Computed values

We ran DFT-r2SCAN on hexagonal Sr4O3 [P63/mmc] and found that its formation energy is -2.4 eV per atom.
We ran r2SCAN+rVV10 on trigonal Ga2Zn2MnP4 [P3m1] and found that its magnetic moment per atom is 0.0 μB per atom.
When Co3Ge [Cmcm] is calculated with the RPA on the volume (on r2SCAN's orbitals), the V0 (RPA) is 11.28 A^3/atom.
We ran DFT-HSE06 on wurtzite BeO [P63mc] and found that its theoretical band gap Eg is 9.6 eV. In experiments on it, the band gap is 10.6 eV.